DFT results

Within PET-OMAD-S (machine-learned potential), Te_Se (site 1 of 3) in Cu3SbSe4 in Pmn21 (1 of 16 replaced) is found to have a substitution energy of 0.38 eV.